Computed values

| Formula | Case | Functional | Remark | s-like net spin within the atom's PAW radius [electrons] | p spin population ρ$_{p}$ inside the atom's PAW sphere [electrons] |
|---|---|---|---|---|---|
| low-density amorphous InGaZnO$_{4}$ (5.24 g/cm³) | O atom (neighbours Ga at 1.84 Å (which has 4 O), Ga at 1.89 Å (3 O), Zn at 1.99 Å (4 O); 2.87 Å from the defect) at an O vacancy (charge +1; the missing O was bonded to 2 Ga and 1 Zn; nearest metals Ga at 1.7 Å, Ga at 1.8 Å, Zn at 3.3 Å, Ga at 3.9 Å and In at 3.9 Å) | r2SCAN | a learned potential made the glass; this form is never the stable one in HSE06 | 0.008 | 0.041 |